{"formula": "MgF₂ surface with (110) orientation", "case": "reaction Mg* + F* + SiBr4(g) → MgBr* + SiFBr3(g) at a top Mg atom (originally bonded to 5 F), periodic surface cell, 1.58 nm² in area", "xc": "r²SCAN+rVV10", "remark": "not checked against measurements; a state may be metastable", "reaction energy of the ligand's uptake [eV]": 0.42}
{"formula": "dissociation of adsorbed CH₃CH₂CHC into adsorbed CH₃CHCHC and H on Ir(211)", "xc": "r²SCAN+rVV10//rev-vdW-DF2", "remark": "the same calculation in rev-vdW-DF2 missed its lab check", "activation energy from the adsorbed reactant [eV]": 0.49}
{"formula": "SiF4 adsorbed on 4H-SiC(0001), with one OH on each top Si atom", "case": "coverage 1.02 per nm², intact", "xc": "RPBE-D3//r²SCAN+rVV10", "remark": "not checked against measurements; an idealized termination", "ΔE_ads (negative means binding) [eV]": -0.23}
{"formula": "gaseous In(OiPr)", "case": "name: isopropoxoindium", "xc": "PBE0-D3(BJ)//ωB97X-D3(BJ)", "remark": "not checked against measurements", "VIE [eV]": 8.32, "adiabatic IE [eV]": 8.06, "adiabatic electron affinity [eV]": 0.28, "vertical detachment energy of the anion [eV]": 0.33}
{"formula": "beta-Ga₂O₃", "sg": "C2/m, no. 12", "case": "La-for-Ga substitution, 4i Wyckoff site, 6 O neighbours, mean distance 2.00 Å", "xc": "HSE06", "remark": "this charge state isn't settled", "minimum La–O interatomic distance in charge state +1 [Å]": 2.23, "displacement of La from the lattice site in charge state +1 [Å]": 0.38, "minimum La–O interatomic distance in charge state 0 [Å]": 2.23, "displacement of La from the lattice site in charge state 0 [Å]": 0.29}
{"formula": "SiOCH, modeled as methylated amorphous SiO₂ with 2.8 Si-CH₃ and 1.4 OH per nm²", "case": "1,2-ethanedithiol adsorbed, 1.45 nm² of surface per supercell", "xc": "transition-state theory on HSE06-D3(BJ)//r²SCAN+rVV10", "remark": "not checked against measurements; one patch of a glass that a learned potential made; the slab may have a lower form", "kB T² d ln k_des/dT for molecular desorption at 250 °C [eV]": 0.83, "log10 of the rate coefficient for molecular desorption in s⁻¹ at 150 °C": 6.5, "log10 of the rate coefficient for molecular desorption in s⁻¹ at 250 °C": 8.4, "log10 of the rate coefficient for molecular desorption in s⁻¹ at 350 °C": 9.6, "log10 of the rate coefficient for molecular desorption in s⁻¹ at 450 °C": 10.5}
{"formula": "hydrolysis of the Ge-Ge bond in GeH(GeH₃)F-GeH₃ (a cluster model of germanium) in aqueous solution", "case": "3 additional explicit water molecules, pure water, associative mechanism", "xc": "PBE0-D3(BJ)/SMD//B3LYP-D4", "remark": "this method missed its lab check; the change with temperature is unreliable; ωB97M-V's barriers for Ge and SiGe are far above those from measured etch rates", "common logarithm of the transition-state theory (TST) rate per bond per second in pure water at 80 °C": -8.6, "common logarithm of the transition-state theory (TST) rate per bond per second in pure water at 160 °C": -6.1}
{"formula": "Hf₀.₅Zr₀.₅O₂ in the tetragonal P42/nmc phase with 6.25% silicon substitution on the cation sublattice", "case": "in-plane lattice fixed to the polar phase's (001) plane at 0% biaxial strain, most stable orientation of this phase, one Hf₁₅Zr₁₅Si₂O₆₄ special quasirandom structure", "xc": "PBEsol", "remark": "not checked against measurements; the tetragonal cell is distorted, and is tetragonal only on average", "calculated band gap Eg (counting any defect levels) [eV]": 4.16}